Computed values

r²SCAN+rVV10 on r²SCAN geometries run on TiC (space group Fm-3m), cleavage on the (210) plane, with a stepped cut in a cell of 4.33 × 9.68 Å (remark: not checked against measurements; may depend on the slab's thickness) finished: relaxed W_sep (two-surface total, lowest-energy r2SCAN geometry found) = 6.00 J/m^2
r²SCAN run on copper (space group Fm-3m, #225), cleavage fracture on a (100) plane decorated with Be_Cu substitutional defects, Be coverage 3.92 atoms nm⁻² or 1 per 4 primitive 1×1 cells, no net cell charge, cleavage through a 1.79 Å interlayer gap (remark: not checked against measurements) finished: relaxed work of separation W_sep (both surfaces combined) = 3.52 J/m^2
PBEsol on rescaled r²SCAN geometries run on dititanium nitride (space group P4_2/mnm, #136), mode I cleavage on (101), anti-rutile-type structure, cut between atomic planes 1.05 Å apart, with Ti outermost on both sides (remark: not checked against measurements) finished: Griffith work of fracture after relaxation in a 1×1 in-plane cell (both fracture surfaces together) = 5.59 J/m^2, rigid W_sep (both faces together, unrelaxed) = 6.06 J/m^2, rigid-block cohesive strength estimated at the separation of maximum traction in r2SCAN = 39.4 GPa
PBEsol on rescaled r²SCAN geometries run on aluminium oxide (space group R-3c, #167), mode I cleavage on (01-11), corundum-type structure, a corrugated cut whose sides interlock by 0.44 Å, with O outermost on both sides (remark: not checked against measurements; may depend on the slab's thickness) finished: Griffith work of fracture after relaxation in a 1×1 in-plane cell (both fracture surfaces together) = 4.35 J/m^2
r²SCAN+rVV10 on r²SCAN geometries run on magnesium metal (space group P6_3/mmc, #194), mode I cleavage on (11-20), interlayer spacing 1.59 Å at the cleavage plane (remark: not checked against measurements) finished: Griffith work of fracture after relaxation in a 1×1 in-plane cell (both fracture surfaces together) = 1.84 J/m^2, rigid W_sep (both faces together, unrelaxed) = 1.859 J/m^2, rigid-block cohesive strength estimated at the separation of maximum traction in r2SCAN = 8.64 GPa
PBEsol on rescaled r²SCAN geometries run on platinum cobaltate (space group R-3m, #166), mode I cleavage on (0001), delafossite, cleaved across a 2.00 Å interlayer gap, exposing O on one face and Pt on the opposite face (remark: not checked against measurements) finished: Griffith work of fracture after relaxation in a 1×1 in-plane cell (both fracture surfaces together) = 4.14 J/m^2, rigid W_sep (both faces together, unrelaxed) = 4.32 J/m^2, rigid-block cohesive strength estimated at the separation of maximum traction in r2SCAN = 42.2 GPa
r²SCAN+rVV10 on r²SCAN geometries run on LiNbO3 (space group R3c), cleavage on the (10-11) plane, LiNbO3-type structure, a corrugated cut whose sides interlock by 0.60 Å, with O outermost on both sides (remark: not checked against measurements; may depend on the slab's thickness; the slab may have begun to change phase, so it may depend on the thickness) finished: Griffith work of fracture after relaxation in a 1×1 in-plane cell (both fracture surfaces together) = 3.06 J/m^2
RPBE on rescaled r²SCAN geometries run on iridium (space group Fm-3m, #225), cleavage fracture on a (111) plane decorated with Ru_Ir substitutional defects, Ru coverage 3.91 atoms nm⁻² or 1 per 4 primitive 1×1 cells, no net cell charge, cleavage through a 2.22 Å interlayer gap (remark: not checked against measurements; may be of another magnetic state) finished: relaxed work of separation W_sep (both surfaces combined) = 4.30 J/m^2
PBEsol on rescaled r²SCAN geometries run on VC (space group Fm-3m), cleavage on the (110) plane, with a stepped cut in a cell of 4.14 × 5.86 Å (remark: not checked against measurements; may be of another magnetic state; the slab has begun to turn into another phase) finished: relaxed W_sep (two-surface total, lowest-energy r2SCAN geometry found) = 4.99 J/m^2
r²SCAN run on rhenium (space group P6_3/mmc, #194), mode I cleavage on (11-20), interlayer spacing 1.38 Å at the cleavage plane (remark: not checked against measurements; in r2SCAN the structure is unstable, or nearly so, even before it's strained) finished: Griffith work of fracture after relaxation in a 1×1 in-plane cell (both fracture surfaces together) = 6.62 J/m^2, rigid W_sep (both faces together, unrelaxed) = 7.76 J/m^2, theoretical cohesive strength for rigid-block separation = 45.0 GPa, critical opening δ_c at peak cohesive stress = 0.6 Å, unrelaxed cleavage energy per broken bond = 0.86 eV
r²SCAN+rVV10 on r²SCAN geometries run on elemental silicon (space group Fd-3m, #227), mode I cleavage on (110), interlayer spacing 1.92 Å at the cleavage plane (remark: not checked against measurements; the clean faces are a reconstruction, which may need heat to form) finished: Griffith work of fracture after relaxation in a 1×1 in-plane cell (both fracture surfaces together) = 3.73 J/m^2
r²SCAN+rVV10 on r²SCAN geometries run on elemental antimony (space group R-3m, #166), mode I cleavage on (01-12), A7 crystal structure, cut where the interlayer distance is 2.92 Å (remark: not checked against measurements; may depend on the slab's thickness) finished: Griffith work of fracture after relaxation in a 1×1 in-plane cell (both fracture surfaces together) = 0.855 J/m^2
r²SCAN+rVV10 on r²SCAN geometries run on IrAl (space group Pm-3m), cleavage on the (111) plane, cut between atomic planes 0.86 Å apart, with Al outermost on one side and Ir on the other (remark: not checked against measurements; r2SCAN probably overstates the clean faces' magnetism) finished: Griffith work of fracture after relaxation in a 1×1 in-plane cell (both fracture surfaces together) = 5.67 J/m^2, rigid W_sep (both faces together, unrelaxed) = 6.26 J/m^2, rigid-block cohesive strength estimated at the separation of maximum traction in r2SCAN = 36.2 GPa
r²SCAN+rVV10 on r²SCAN geometries run on gallia (space group C2/m, #12), mode I cleavage on (111), beta gallium oxide type, a longest, b shortest, beta = 104 deg, two oxygen-terminated faces formed by separating atomic layers originally 1.16 Å apart (remark: not checked against measurements; a lower structure may be missing) finished: Griffith work of fracture after relaxation in a 1×1 in-plane cell (both fracture surfaces together) = 3.49 J/m^2
PBEsol on rescaled r²SCAN geometries run on HfC (space group Fm-3m), cleavage on the (110) plane, cut between atomic planes 1.64 Å apart, with Hf and C outermost on both sides (remark: not checked against measurements) finished: Griffith work of fracture after relaxation in a 1×1 in-plane cell (both fracture surfaces together) = 7.82 J/m^2, rigid W_sep (both faces together, unrelaxed) = 8.36 J/m^2, rigid-block cohesive strength estimated at the separation of maximum traction in r2SCAN = 50.7 GPa
PBEsol on rescaled r²SCAN geometries run on BZO (space group Pm-3m, #221), mode I cleavage on (100), cubic perovskite, cut between planes 2.10 Å apart, Zr–O-terminated on one side and Ba–O-terminated on the other (remark: not checked against measurements; may depend on the slab's thickness) finished: Griffith work of fracture after relaxation in a 1×1 in-plane cell (both fracture surfaces together) = 2.18 J/m^2, rigid W_sep (both faces together, unrelaxed) = 2.43 J/m^2